Simulation summary

* zinc oxide (ZnO), boron replacing oxygen (BO), q = +3, B relaxed off-site to a vacancy–interstitial-like geometry, no electron–phonon scattering, defect density 1e20 cm⁻³: r²SCAN + T-matrix and Boltzmann transport (remark: this method missed its lab check on dopants that give free carriers; the defect's scattering is probably a little low) mean phonon-defect scattering rate (1.5 THz) 92 ns⁻¹, mean phonon-defect scattering rate (2 THz) 140 ns⁻¹, mean phonon-defect scattering rate (3 THz) 160 ns⁻¹, mean phonon-defect scattering rate (4 THz) 170 ns⁻¹
* Al2O3-on-GaN heterostructure with (0001) substrate orientation, Ga atom (bonded to 4 N at 1.92 to 2.10 Å; 4.6 Å from the defect's centre; 1.5 Å into the GaN from the interface at the Ga face (0001) of GaN) at a Ga vacancy (charge -3; 6.1 Å into the GaN from the interface at the Ga face (0001) of GaN) in a stack: HSE06 ΔSCF (remark: atoms' shifts narrowly missed their lab check; one small model of the interface; the glass has partly ordered) core-level Ga 2p binding-energy shift (relative to the same atom without the defect) -1.21 eV